LDA gives La4Ag3Sn [I4/mmm] (remark: doubtful: it includes the strain energy of another functional's geometry) a formation energy of -0.4 eV/atom. HSE06 gives Be substituting for Pd (site 2 of 2) in D022 TaPd3 [I4/mmm] (1 in 27) a substitution energy of 1.1 eV. HSE06 predicts that La3GaAl4O12 [Cm] has a calculated band gap of 5.3 eV. r²SCAN predicts that the (11-20) surface of Ti4AlSiN2 [P-6m2] (5.9 Å film) has a work function of 3.5 eV. r²SCAN gives RhAuP2O8 [C2/m] a density of states within about 0.4 eV of the Fermi level of 0.387 states/eV per atom. r²SCAN gives Hf2NiAl3 [P63/mmc] a density of states within about 0.4 eV of the Fermi level of 0.770 states/eV per atom. PBEsol predicts that the neutral O vacancy (site 5 of 5) in a sheet of B2S2O9 (52-atom cell) (remark: doubtful) has an electron affinity of 2.8 eV. PBEsol predicts that SnNi2Se2S [C2/m] has a volume of 18 Å³/atom. PET-OMat-S (machine-learned potential) predicts that the (11-20) surface of Fe2Co [P-6m2] (4.9 Å film) (remark: doubtful) has a surface energy of 2.4 J/m2. PBEsol+DMFT predicts that the (100) surface of BaMn2PAs [I4mm] (7.6 Å film) has a largest lasting moment of a d shell in the paramagnet of 3.103 μB and a largest instantaneous moment of a d shell of 3.333 μB. PBEsol gives Cs4CdHgTe4 [I222] an energy of mixing from Cs2CdTe2 and Cs2HgTe2 in the Ibam structure of 0.513 meV/atom. HISS predicts that F substituting for O in Rb2HgO2 [I4/mmm] (1 in 18) has a calculated widest gap near the Fermi level of 2.961 eV, a calculated gap between filled and empty levels of 2.961 eV, a net spin moment of the cell of 1 μB and a largest spin moment on one atom of 0.573 μB.